Calculated properties

Formula; Space group; System; Method; Remark; Result; experiment
famatinite-type Cu3AsSe4; -; -; DFT-r2SCAN; -; "lattice constant a 5.564 Å; lattice constant c 11.07 Å"; a = 5.57, c = 10.957 Å (tetragonal, sphalerite-like)
Y8As3Te4Se; R-3m; neutral Te vacancy (site 2 of 2), 32-atom cell; DFT (LDA); -; density of states within about 0.4 eV of the Fermi level 0.431 states/eV per atom; -
monoclinic Y5AgS4; C2/m, #12; -; DFT-r2SCAN; -; volume 22.1 Å³ per atom; -
tetragonal Hf2WGa2; P4/mbm, #127; (100)-oriented surface, 6.9 Å thick film; DFT-r2SCAN; -; density of states within about 0.2 eV of the Fermi level 0.670 states/eV per atom; -
L12-ordered Au3Cu; -; molybdenum incorporated on the gold sublattice (MoAu), sublattice concentration 1/24; DFT-r2SCAN; doubtful; "density of states within about 0.4 eV of the Fermi level 0.321 states/eV per atom; net spin moment of the cell 3.288 μB; largest spin moment on one atom 2.401 μB"; -
tetragonal SrCa2Au3; P4/mmm, #123; (101)-oriented surface, 13.8 Å thick film; rev-vdW-DF2; -; work function 3.33 eV; -
PtSSe; C2/m; sheet, 2 layers; DFT (LDA); -; electron affinity 4.88 eV; -
tetragonal CaSc2O4; I41/amd, #141; phosphorus incorporated on the oxygen sublattice (PO), sublattice concentration 1/16; DFT-r2SCAN; -; "net spin moment of the cell 1 μB; largest spin moment on one atom 0.327 μB"; -
tetragonal NbMo4; I4/m, #87; -; PET-OMat-S (machine-learned potential); -; lowest optical phonon at the zone centre (negative if imaginary) 158.6 cm⁻¹; -
rhombohedral PtPd3Cu3; R-3, #148; -; DFT-HSE06; -; density of states within about 0.4 eV of the Fermi level 0.552 states/eV per atom; -
orthorhombic B3Si; Imma, #74; gold incorporated on the silicon sublattice (AuSi) (site 1 of 2), sublattice concentration 1/16; DFT-r2SCAN; -; "lattice constant a 8.396 Å; lattice constant b 12.68 Å; lattice constant c 6.166 Å; mean distance from the doped site to its 2 nearest neighbours 2.139 Å; change in volume per atom 0.706 %"; -
monoclinic Zr2CoNi; P21/m, #11; (100)-oriented surface, 9.8 Å thick film; DFT-r2SCAN; -; surface energy 1.60 J/m²; -
rhombohedral BaLaPSe; R3m, #160; -; MACE-MPA-0 (machine-learned potential); -; "elastic constant C44 36.39 GPa; Poisson's ratio (Hill average) 0.257; longitudinal speed of sound in a polycrystal 4.364 km/s; transverse speed of sound in a polycrystal 2.497 km/s; elastic Debye temperature 259.4 K"; -
monoclinic ordered Sn0.5Ge6.5C; Cm, #8; neutral germanium vacancy (VGe) (site 13 of 13), 48-atom cell, chemical potentials of the pure elements; rev-vdW-DF2; doubtful: it includes the strain energy of another functional's geometry; formation energy -0.34 eV; -
tetragonal ordered Pd5Zn0.75Cd0.25; I4/mmm, #139; -; DFT-r2SCAN; -; theoretical band gap 0.00 eV; -
C15 TiCo2; Fd-3m, #227; cerium incorporated on the titanium sublattice (CeTi), sublattice concentration 1/8; TM; -; density of states within about 0.4 eV of the Fermi level 1.412 states/eV per atom; -
MgLa2Rh4Si3; P-4m2; neutral Rh-on-Si antisite (5-fold site), 30-atom cell, from the pure elements; vdW-DF; doubtful: it includes the strain energy of another functional's geometry; formation energy 1.66 eV; -
tetragonal HfSb2; I4/mcm, #140; (101)-oriented surface, 4.5 Å thick film; DFT-r2SCAN; -; density of states within about 0.2 eV of the Fermi level 0.682 states/eV per atom; -
hexagonal SrPdP; P63/mmc, #194; -; PET-MAD-S 1.6 (machine-learned potential); -; formation energy -1.12 eV per atom; -
cubic NaNbRhIn; F-43m, #216; -; DFT-PBEsol; -; "longitudinal speed of sound in a polycrystal 5.005 km/s; transverse speed of sound in a polycrystal 2.595 km/s; elastic Debye temperature 338.1 K"; -
trigonal Sc3AsS2; P-3m1, #164; silicon incorporated on the arsenic sublattice (SiAs), sublattice concentration 1/4; SOGGA; -; density of states within about 0.4 eV of the Fermi level 0.387 states/eV per atom; -
monoclinic La3NiCu3; C2/m, #12; -; DFT-PBEsol; -; lowest optical phonon at the zone centre (negative if imaginary) 35.03 cm⁻¹; -
tetragonal CaCo4P2; P42/mnm, #136; yttrium incorporated on the calcium sublattice (YCa), sublattice concentration 1/4; DFT-PBEsol; -; substitution energy -1.13 eV; -
tetragonal Mn3Si; P4/mmm, #123; germanium incorporated on the silicon sublattice (GeSi), sublattice concentration 1/8; DFT-PBEsol; doubtful: a label or description may not fit the structure that was computed; "net spin moment of the cell 8.511 μB; largest spin moment on one atom 1.928 μB"; -
cubic MgPtCuIn; F-43m, #216; cobalt incorporated on the copper sublattice (CoCu), sublattice concentration 1/8; PBEsol+DMFT; -; "largest lasting moment of a d shell in the paramagnet 1.067 μB; largest instantaneous moment of a d shell 1.604 μB"; -
monoclinic HfTiSe3Te; P21/m, #11; -; vdW-DF-cx; doubtful: the average over energy may be far from the value at the Fermi level itself, and can even change the other way; density of states within about 0.4 eV of the Fermi level 0.389 states/eV per atom; -
tetragonal Sr8BiSb5; I-4, #82; neutral strontium vacancy (VSr) (site 2 of 2), 28-atom cell, chemical potentials of the pure elements; DFT-HSE06; doubtful: it includes the strain energy of another functional's geometry; formation energy 3.72 eV; -
tetragonal Cr3Al4; I4/mmm, #139; -; HSEsol; -; "density of states within about 0.2 eV of the Fermi level 0.255 states/eV per atom; spin polarisation near the Fermi level -23.12 %; largest spin moment on one atom 2.382 μB"; -
trigonal Hf4ZrS2Se8; P3m1, #156; tantalum incorporated on the hafnium sublattice (TaHf) (site 4 of 4), sublattice concentration 1/12; DFT (LDA); doubtful; "net spin moment of the cell 0.012 μB; largest spin moment on one atom 0.004 μB"; -
orthorhombic Ir3CoSi2; Pmc21, #26; -; SevenNet-l3i5 (machine-learned potential); -; bulk modulus 244 GPa; -
triclinic ordered PbS0.625Se0.375; P-1, #2; -; M05-2X; -; "theoretical widest gap near the Fermi level 2.968 eV; theoretical gap between filled and empty levels 2.968 eV"; -
inverse spinel CuGa2O4; Imma; Si substituting for Ga (4-fold site), 1 in 8; DFT-r2SCAN; -; "net spin moment of the cell 3 μB; largest spin moment on one atom 0.607 μB"; -